| compound | system | method | remark | result |
|---|---|---|---|---|
| oxygen vacancy (V_O) in amorphous indium gallium zinc oxide with In:Ga:Zn = 5:1:6 | simulation cell of 162 atoms, sample ID 6 | HISS + transition-state theory with r²SCAN prefactors | a learned potential made the glass; not checked against measurements | log10 D_eff [cm²/s] (T = 100 °C, E_F = CBM, trapping at q = 0) -16.9; log10 D_eff [cm²/s] (T = 200 °C, E_F = CBM, trapping at q = 0) -13.3; log10 D_eff [cm²/s] (T = 300 °C, E_F = CBM, trapping at q = 0) -11.0; log10 D_eff [cm²/s] (T = 400 °C, E_F = CBM, trapping at q = 0) -9.3 |
| H segregated at the Σ7 (321)[1̄11] symmetric tilt grain boundary in fcc Ir | energetically preferred site, 0.83 nm² of boundary area per solute atom | r2SCAN meta-GGA | - | shortest H–Ir interatomic distance involving the solute 1.72 angstrom; Bader charge on the H solute atom -0.04 e; Voronoi volume V_V of solute H 10.2 Å3 |
| indium zinc oxide (amorphous, 1 In per 3 Zn) | Zn atom (bonded to 4 O at 1.90 to 2.12 Å), melt-quench model no. 4, without defects | r2SCAN meta-GGA | such values missed their lab check; a learned potential made the glass | ⁶⁷Zn quadrupolar coupling constant C_Q 24.1 MHz; electric-field-gradient (EFG) asymmetry η 0.82 |
| BH₃ on Ru(0001) | - | rev-vdW-DF2 | this method missed its lab check on binding energies | ΔG_ads (harmonic approximation, 200 °C, 10 Pa) -1.82 eV; ΔG_ads (harmonic approximation, 300 °C, 10 Pa) -1.57 eV; ΔG_ads (harmonic approximation, 400 °C, 10 Pa) -1.32 eV |
| *Ti(C₂H₅)Cl₃ → *TiCl₃ + *C₂H₅ on the Al-terminated (110) facet of Al₃Ti | - | RPBE//rev-vdW-DF2 | - | intrinsic activation energy of the surface step, from the adsorbed reactant 0.54 eV |
| gas-phase protolysis Ni(CH2CHCH2)Cp + N2H4 → Ni(CH2CHCH2)(NH2NH) + CpH | - | ωB97X-D3(BJ) | - | entropy change of the reaction at 298 K and 1 bar 6.3 J/(mol K); ZPE correction to ΔH_rxn -1.9 kJ mol⁻¹ |
| gaseous Ru(acac)3 | 10 Pa in 100 Pa of N2, acac: acetylacetonate | unimolecular rate theory on r²SCAN-D4//PBE0-D3(BJ) | the same calculation in ωB97M-V missed its lab check on main-group rates | upper-limit log10 k_tot (k_tot in s⁻¹), single-step unimolecular dissociation, all channels, 100 °C -14.5; upper-limit log10 k_tot (k_tot in s⁻¹), single-step unimolecular dissociation, all channels, 200 °C -7.6; upper-limit log10 k_tot (k_tot in s⁻¹), single-step unimolecular dissociation, all channels, 300 °C -3.1; upper-limit log10 k_tot (k_tot in s⁻¹), single-step unimolecular dissociation, all channels, 400 °C 0.1; temperature for an upper-limit total one-step unimolecular decomposition rate of 0.01 s⁻¹ 330 °C |
| Si₀.₅Ge₀.₅(100)-(2×1), with one Cl on each dimer atom | etch step (*Ge)2GeCl2 + Cl2(g) → (*Ge)GeCl3 + *GeCl (Cl2 breaking the Ge-Ge back bond; once the site has reacted with 1 Cl2), at a site where one Ge atom starts bonded to Cl at 2.14, Cl at 2.25, Ge at 2.43, Ge at 2.53 Å, 1.22 nm² cell | transition-state theory on RPBE//r²SCAN+rVV10 | r2SCAN+rVV10 missed its lab check on barriers; a lower path may exist; includes the strain of a crowded layer; one random arrangement of the alloy | log10 r (r in s⁻¹ per free site) from the gas phase at 1 Torr, 25 °C -17.2; log10 r (r in s⁻¹ per free site) from the gas phase at 1 Torr, 250 °C -8.8; log10 r (r in s⁻¹ per free site) from the gas phase at 1 Torr, 600 °C -4.1 |